Simulation summary

When La₂O₃ (No. 12) is calculated with PBEsol, the highest Γ-point phonon frequency of the simulation cell is 527.2 1/cm.
We ran rVV10 on PbB₂S₂OF₂ (No. 8) and found that its highest Γ-point phonon frequency of the simulation cell is 1006 1/cm.
When K₂ThI₅Br (No. 8) is calculated with PET-OMat-S+D3(BJ) (machine-learned potential), the highest Γ-point phonon frequency of the simulation cell is 170.1 1/cm.
When 1T-SnS₂ is calculated with r2SCAN+D3(BJ), the highest Γ-point phonon frequency of the simulation cell is 345.1 1/cm.
We ran r²SCAN on Cu2CoCrO4 (C2/m) (-2.4% biaxial strain in the (001) plane) and found that its highest Γ-point phonon frequency of the simulation cell is 747.2 1/cm, its largest single-site spin moment (m_max) is 2.463 μB, its E(ε) − E(0) is 10.88 meV per atom and its average of the two in-plane principal stresses (tension taken as positive) is -7.319 GPa.
When Cs2SeF2Br2Cl2 (Fmmm) is calculated with PET-MAD-S 1.6 (machine-learned potential), the highest Γ-point phonon frequency of the simulation cell is 433.7 1/cm.
We ran MACE-MPA-0+D3(BJ) (machine-learned potential) on CuAgN₂C₂O₂ (No. 12) (remark: doubtful: it relaxed to a cell whose proportions differ from the given one's by over 8%) and found that its highest Γ-point phonon frequency of the simulation cell is 2084 1/cm and its mixing energy relative to AgNCO and CuNCO in the Cmcm structure is -2.017 meV per atom.
We ran HSE06+D3(BJ) on Hf₂H₄SeS₃ (No. 8) (remark: doubtful: the cell may not be fully relaxed) and found that its highest Γ-point phonon frequency of the simulation cell is 4288 1/cm.
We ran r²SCAN on Hf3SnO8 (P2) and found that its highest Γ-point phonon frequency of the simulation cell is 773.8 1/cm and its mixing energy relative to SnO₂ and HfO₂ in the Pbcn structure is 9.331 meV per atom.
We ran AM05 on ordered Mo₀.₅W₀.₅O₃ (No. 85) and found that its highest Γ-point phonon frequency of the simulation cell is 1040 1/cm.
We ran r2SCAN+D3(BJ) on Mg₂BiN₃ (No. 36) and found that its highest Γ-point phonon frequency of the simulation cell is 637.9 1/cm.
When VPd (No. 129) is calculated with HSE06 (remark: doubtful: the run may have ended in a false, metastable or unconverged electronic or spin state), the highest Γ-point phonon frequency of the simulation cell is 258.7 1/cm.
When La₂O₂BrI (No. 99) is calculated with r²SCAN, the highest Γ-point phonon frequency of the simulation cell is 524.0 1/cm.
When Hg₃Mg₃ZnSe₇ (No. 146) is calculated with HSE06, the highest Γ-point phonon frequency of the simulation cell is 282.7 1/cm and the mixing energy relative to Hg₃Zn₄Se₇ and Hg₃Mg₄Se₇ in the R3 structure is 1.545 meV per atom.
When P₂S₃ (No. 14) is calculated with r2SCAN+D3(BJ), the highest Γ-point phonon frequency of the simulation cell is 512.3 1/cm.
We ran HSE12s on ScInAlGaN₄ (No. 8) and found that its highest Γ-point phonon frequency of the simulation cell is 715.4 1/cm.